formula & space group & case & method & remark & maximum zone-center phonon frequency (no LO-TO splitting) [cm-1] \\
\hline
Au3Li & P4/mmm & - & BEEF-vdW & without LO-TO splitting & 413 \\
YNi3Cu2 & P6/mmm & - & r2SCAN & without LO-TO splitting & 312 \\
Na3TaS2Se2 & Fmm2 & - & PET-OMAD-S (machine-learned potential) & without LO-TO splitting & 426 \\
InAlPSb & R3m & - & r2SCAN & without LO-TO splitting & 335 \\
Mg2ScNi3 & P4/mmm & - & HSE06 & without LO-TO splitting & 339 \\
Ti2PdNiZn2In2 & P-4m2 & - & HISS & without LO-TO splitting & 266 \\
Cu2MgIn2Se5 & Cm & - & PBEsol & without LO-TO splitting & 300 \\
SrCaSn2N4 & P4mm & - & r2SCAN & without LO-TO splitting & 708 \\
AgCu2I4 & P-42m & -1.2% biaxial strain in the (001) plane & PBEsol & without LO-TO splitting & 169 \\
B5N3PAs & Imm2 & +1.5% shear strain between [001] and [100] & HSE06 & without LO-TO splitting & 1068 \\
Mg4SnGeO8 & P3m1 & - & PBEsol & without LO-TO splitting & 755 \\
Li2GeSe2Te & Imm2 & -1.5% biaxial strain in the (001) plane & r2SCAN & without LO-TO splitting & 371 \\
TiRu5Al4 & P4/mmm & - & PBEsol & without LO-TO splitting & 353 \\
MgLu2IrO6 & R-3 & on the lattice of MgLu2CoO6 & SevenNet-l3i5 (machine-learned potential) & without LO-TO splitting & 769 \\
Mo6Ge2P & P-62m & - & PET-OMat-S (machine-learned potential) & without LO-TO splitting & 440 \\
α-hafnium & - & +1% biaxial strain in the (10-10) plane, other dimensions held & HSE06 & without LO-TO splitting & 96 \\